Computed values

BaZrO3 in Imma, Sc substituting for Zr, 1 in 8; DFT-HSE06; theoretical widest band gap in the vicinity of the Fermi level: 4.663 eV; theoretical E_LUMO − E_HOMO: 0.000 eV; largest single-site spin moment (m_max): 0.086 Bohr magnetons; vs observed: undoped BaZrO3 (cubic perovskite, Pm-3m): band gap = 5.3 eV
niobium vanadium oxide NbV3O8 in Pm, monoclinic; DFT-HSE06; largest single-site spin moment (m_max): 1.458 Bohr magnetons
Ni2Cu2Al3 in R3m, Pd substituting for Ni (site 2 of 2), 12.5% Pd; DFT-r2SCAN; cell parameter a: 2.710 angstrom; unit-cell edge length c: 42.40 angstrom; ⟨dNN⟩ (dopant site, 12-fold coordination): 2.625 angstrom; change in average atomic volume: 1.455 %
4H-ZnS in P63mc, Zr substituting for Zn (site 2 of 2), 1 in 16; DFT-HSE06; theoretical widest band gap in the vicinity of the Fermi level: 2.558 eV; theoretical E_LUMO − E_HOMO: 0.240 eV; total spin moment per cell: 2 Bohr magnetons; largest single-site spin moment (m_max): 1.178 Bohr magnetons; vs observed: undoped ZnS (4H, P63mc): band gap = 3.85 eV
Hf-Ta-Au compound HfTaAu in P4/nmm, tetragonal, (100) facet, 5.1 Å slab; DFT-HSE06; theoretical energy gap: 0.00 eV
WMoS2Te2 in Pm, monoclinic, neutral vacancy on the tungsten sublattice (site 1 of 2), 24-atom simulation cell, with respect to the elemental phases; DFT (LDA) (remark: doubtful: it includes the strain energy of another functional's geometry); defect formation energy: 3.34 eV
α-PbO2-type MnF2; BEEF-vdW; largest single-site spin moment (m_max): 4.566 Bohr magnetons; vs observed: MnF2 (rutile, P42/mnm): ordered moment = 5 μB (for Mn)
ZrSHCl in R3m, rhombohedral; rev-vdW-DF2; heat of formation: -1.48 eV per atom
Mg6S5Se in C2/m, Te substituting for Se, 1 in 6; HISS; theoretical widest band gap in the vicinity of the Fermi level: 3.865 eV; theoretical E_LUMO − E_HOMO: 3.865 eV
molybdenum silicide Mo2Si in I4/mcm, tetragonal, tantalum-for-molybdenum substitution, on 1 of 16 sublattice sites; DFT-r2SCAN; substitution energy E_sub: -0.49 eV
ordered CaMg1.5Zn0.5(10-10) slab in P63/mmc, hexagonal, 15.9 Å slab; DFT-PBEsol; D(E) averaged from about 0.2 eV below to about 0.2 eV above EF: 0.678 states/eV per atom
V-Pt compound VPt in P4/mmm, tetragonal, (101) facet, 15.4 Å slab; DFT (LDA); D(E) averaged from about 0.2 eV below to about 0.2 eV above EF: 0.942 states/eV per atom
Rb2MgHF3(100) slab in Immm, orthorhombic, 10.1 Å slab; DFT (LDA); VBM depth below vacuum: 4.81 eV
Ti-Co-Pd compound Ti5Co4Pd in P4/mmm, tetragonal, ruthenium-for-cobalt substitution (13-fold site), on 1 of 16 sublattice sites; BEEF-vdW; D(E) averaged from about 0.4 eV below to about 0.4 eV above EF: 1.080 states/eV per atom; spin polarisation in the vicinity of the Fermi level: 19.80 %; largest single-site spin moment (m_max): 0.945 Bohr magnetons
La-Au-Ga compound La2AuGa7 in P-4m2, tetragonal; OFR2; D(E) averaged from about 0.4 eV below to about 0.4 eV above EF: 0.300 states/eV per atom
platinum palladium fluoride Pt2PdF9 in P321, trigonal; optB88-vdW (remark: doubtful: a missing or small moment may come from starting with too little spin, or none); D(E) averaged from about 0.4 eV below to about 0.4 eV above EF: 0.435 states/eV per atom